Simulation summary

At the r2SCAN level, an O vacancy with added 2 F near the interface of Al2O3 on Al0.25Ga0.75N(0001) (0.8 Å into the amorphous Al2O3 from interface 1, the Ga face, (0001), of Al0.25Ga0.75N against Al2O3) (remark: one site in one model; a nearby site is lower; a lower state of another sort isn't counted; a lower structure may be missing; not checked against measurements) shows an energy of reaction for passivation, with the atomic chemical potential fixed by F2 molecules and EF at the centre of the Al0.25Ga0.75N band gap (negative if energy is released) of -8.24 eV and a passivation reaction energy (negative if exothermic) from 2 HF, releasing H2 (Fermi level at mid-gap of Al0.25Ga0.75N) of -2.61 eV. According to r2SCAN, an F-treated OSi2≡Si dangling bond near the interface of the Hf0.5Zr0.5O2/SiO2 bilayer on Si(001) (0.5 Å into the Si from interface 4, the lower (001) face of Si against SiO2) (remark: one site in one model; the site was built around H, so may be tight; a lower structure may be missing; not checked against measurements) has an E(products) − E(reactants) for passivation by atom exchange with molecular F2, with εF at silicon midgap of -5.50 eV and a ΔE_rxn for passivation (HF in, 1/2 H2 out, EF at Si midgap, neg. = exothermic) of -2.68 eV. According to HSE06, the nitrogen-vacancy–fluorine complex near the interface of Al2SiO5-capped GaN(0001) (0.8 Å into the GaN from interface 2, the N face, (000-1), of GaN against Al2SiO5) (remark: one site in one model; includes a wider rearrangement of the stack; not checked against measurements) has an energy of reaction for passivation, with the atomic chemical potential fixed by F2 molecules and EF at the centre of the GaN band gap (negative if energy is released) of -4.51 eV and a passivation reaction energy (negative if exothermic) from HF, releasing 1/2 H2, Fermi level at mid-gap of GaN of -1.61 eV. According to HSE06, an N vacancy with added F near the interface of Si3N4 on Si(001) (3.7 Å into the amorphous Si3N4 from interface 1) (remark: one site in one model; not checked against measurements) has an E(products) − E(reactants) for passivation by atom exchange with molecular F2, with εF at silicon midgap of -4.34 eV and a ΔE_rxn for passivation (HF in, 1/2 H2 out, EF at Si midgap, neg. = exothermic) of -1.44 eV. At the HSE06 level, an O vacancy with added F near the interface of amorphous ZrO2 on amorphous Al2O3 (1.8 Å into the amorphous ZrO2 from interface 1) (remark: one site in one model; a lower structure may be missing; not checked against measurements) shows a ΔE of the passivation reaction with F2 molecules as reference, EF = midgap of a-ZrO2 (ΔE < 0 exothermic) of -3.57 eV and a passivation reaction energy at the midgap Fermi level of amorphous ZrO2, HF consumed and 1/2 H2 formed (negative if exothermic) of -0.67 eV. At the r2SCAN level, a regular Si-Si bond with added F near the interface of Si4O5N2 on Si(001) (0.1 Å into the amorphous Si4O5N2 from interface 2) (remark: one site in one model; a lower state of another sort isn't counted; its depth differs with its charge; not checked against measurements) shows an E(products) − E(reactants) for passivation by atom exchange with molecular F2, with εF at silicon midgap of -3.11 eV and a ΔE_rxn for passivation (HF in, 1/2 H2 out, EF at Si midgap, neg. = exothermic) of -0.30 eV. According to r2SCAN, a regular Si–Si bond carrying 2 additional F atoms, near the SiO2/Si-strained Si0.75Ge0.25(001) interface (1.5 Å into the Si0.75Ge0.25 from interface 1) (remark: one site in one model; includes a wider rearrangement of the stack; its depth differs with its charge; not checked against measurements) has an energy of reaction for passivation, with the atomic chemical potential fixed by F2 molecules and EF at the centre of the Si0.75Ge0.25 band gap (negative if energy is released) of -7.68 eV and a passivation reaction energy (negative if exothermic) from 2 HF, releasing H2 (Fermi level at mid-gap of Si0.75Ge0.25) of -2.05 eV. At the r2SCAN level, an O vacancy with added F near the interface of amorphous Al2O3 on β-Ga2O3(-201) (3.3 Å into the β-Ga2O3 from interface 1) (remark: one site in one model; not checked against measurements) shows a passivation reaction energy (negative if exothermic) exchanging atoms with F2 molecules (Fermi level at mid-gap of β-Ga2O3) of -4.91 eV and a passivation reaction energy (negative if exothermic) from HF, releasing 1/2 H2 (Fermi level at mid-gap of β-Ga2O3) of -2.09 eV. According to HSE06, W on Ga's site with added F near the interface of amorphous HfO2 on amorphous InGaZnO4 (2.8 Å into the amorphous InGaZnO4 from interface 1) (remark: one site in one model; a lower state of another sort isn't counted; its depth differs with its charge; not checked against measurements) has a ΔE of the passivation reaction with F2 molecules as reference, EF = midgap of a-InGaZnO4 (ΔE < 0 exothermic) of -1.94 eV and a passivation reaction energy at the midgap Fermi level of amorphous InGaZnO4, HF consumed and 1/2 H2 formed (negative if exothermic) of 0.97 eV. According to r2SCAN, an O vacancy with added 2 F near the interface of SiO2 on the polar faces of 4H-SiC (5.0 Å into the amorphous SiO2 from interface 1, the Si face, (0001), of 4H-SiC against SiO2) (remark: one site in one model; not checked against measurements) has a passivation energy E_pass vs. F2 molecules at EF = Ev + Eg/2 of 4H-SiC (exothermic if negative) of -9.98 eV and a passivation reaction energy (negative if exothermic) from 2 HF, releasing H2 (Fermi level at mid-gap of 4H-SiC) of -4.35 eV. According to r2SCAN, O vacancy with added F near the amorphous HfO2/amorphous Al2O3 interface (0.1 Å into the amorphous Al2O3 from interface 1) (remark: one site in one model; the defect moves or rebonds away from this site; a lower structure may be missing; includes a wider rearrangement of the stack; not checked against measurements) has a ΔE of the passivation reaction with F2 molecules as reference, EF = midgap of a-HfO2 (ΔE < 0 exothermic) of -3.76 eV and a passivation reaction energy at the midgap Fermi level of amorphous HfO2, HF consumed and 1/2 H2 formed (negative if exothermic) of -0.94 eV.